DFT results

Task: estimate the PBEsol, with independent particles result for Ge3Hf5Os [P6_3/mcm, no. 193] (gap: HSE06, wavelength: 365, period: 100, width: 30, height: 150).
Answer: thin-film refractive index (n) at λ = 365 nm 2.90 and optical constant k of the film at 365 nm 2.76

Q: What does r²SCAN, with independent particles give for ZrCoAs [F-43m] (gap: own, wavelength: 365, period: 100, width: 30, height: 150)?
A: The thin-film refractive index (n) at λ = 365 nm is 4.19 and the optical constant k of the film at 365 nm is 3.28.

Task: estimate the r²SCAN+rVV10, with independent particles result for Ag3BrRu4Te9 [P2_1, no. 4] (gap: HSE06, wavelength: 365, period: 100, width: 30, height: 150).
Answer: thin-film refractive index (n) at λ = 365 nm 3.51 and optical constant k of the film at 365 nm 2.61

Task: estimate the r²SCAN+rVV10, with independent particles result for CdAl2SnSb4 [I-4] (gap: own, wavelength: 365, period: 100, width: 30, height: 150).
Answer: thin-film refractive index (n) at λ = 365 nm 3.89 and optical constant k of the film at 365 nm 2.56

Q: What does r²SCAN+rVV10, with independent particles give for Ag2Rh4Ir6Sb8Te7Se9 [P3] (gap: HSE06, wavelength: 365, period: 100, width: 30, height: 150)?
A: The thin-film refractive index (n) at λ = 365 nm is 3.53 and the optical constant k of the film at 365 nm is 2.42.

Task: estimate the r²SCAN, with independent particles result for GaNi3O7 [P-1, no. 2] (gap: own, wavelength: 365, period: 100, width: 30, height: 150).
Answer: thin-film refractive index (n) at λ = 365 nm 2.41 and optical constant k of the film at 365 nm 1.78

Q: What does r²SCAN, with independent particles give for O7Sn11Ti3 [P2_1, no. 4] (gap: HSE06, wavelength: 365, period: 100, width: 30, height: 150)?
A: The thin-film refractive index (n) at λ = 365 nm is 3.32 and the optical constant k of the film at 365 nm is 2.70.

Task: estimate the PBEsol, with independent particles result for Al2LaSi2 [P-3m1, no. 164] (gap: HSE06, wavelength: 365, period: 100, width: 30, height: 150).
Answer: thin-film refractive index (n) at λ = 365 nm 3.14 and optical constant k of the film at 365 nm 3.23

Q: What does r²SCAN with the gap of HSE06, with independent particles give for AsRu3SbZr2 [R3m, no. 160] (gap: HSE06, wavelength: 365, period: 100, width: 30, height: 150)?
A: The thin-film refractive index (n) at λ = 365 nm is 3.97 and the optical constant k of the film at 365 nm is 2.76.

Q: What does r²SCAN+rVV10 with the gap of G₀W₀@r²SCAN, with independent particles give for Li2MgCdBi2 [P-4m2] (gap: G0W0, wavelength: 365, period: 100, width: 30, height: 150)?
A: The thin-film refractive index (n) at λ = 365 nm is 4.13 and the optical constant k of the film at 365 nm is 2.27.

Task: estimate the r²SCAN+U with the gap of G₀W₀@r²SCAN, with independent particles result for rhodium vanadate (RhVO4) [Pnc2, no. 30] (gap: G0W0, wavelength: 365, period: 100, width: 30, height: 150).
Answer: thin-film refractive index (n) at λ = 365 nm 2.56 and optical constant k of the film at 365 nm 1.06

Task: estimate the r²SCAN, with independent particles result for As7Ge8HfSeTa7 [P4mm, no. 99].
Answer: thin-film refractive index (n) at λ = 365 nm 3.93

Task: estimate the r²SCAN+rVV10 with the gap of HSE06, with independent particles result for Ru5Te12Zn2 [Pmn2_1, no. 31] (gap: HSE06, wavelength: 365, period: 100, width: 30, height: 150).
Answer: thin-film refractive index (n) at λ = 365 nm 4.13 and optical constant k of the film at 365 nm 2.34

Q: What does r²SCAN, with independent particles give for half-Heusler HfPdSn [F-43m] (gap: own, wavelength: 365, period: 100, width: 30, height: 150)?
A: The thin-film refractive index (n) at λ = 365 nm is 3.36 and the optical constant k of the film at 365 nm is 3.14.

Task: estimate the r²SCAN+rVV10 with the gap of G₀W₀@r²SCAN, with independent particles result for HgCdAs4 [C2221] (gap: G0W0, wavelength: 365, period: 100, width: 30, height: 150).
Answer: thin-film refractive index (n) at λ = 365 nm 3.40 and optical constant k of the film at 365 nm 2.56

Task: estimate the r²SCAN+rVV10, with independent particles result for Ru8Te19Zn3 [Pmn2_1, no. 31] (gap: own, wavelength: 365, period: 100, width: 30, height: 150).
Answer: thin-film refractive index (n) at λ = 365 nm 3.64 and optical constant k of the film at 365 nm 2.67